Computed values

AcScTeO$_{6}$ (No. 149), (11$\bar{2}$0) face, film thickness 5.4 Å | r2SCAN | calculated minimum direct band gap: 2.864 eV
Zn$_{4}$SSe$_{3}$ (No. 8), (010) face, film thickness 5.9 Å | BEEF-vdW | calculated minimum direct band gap: 2.032 eV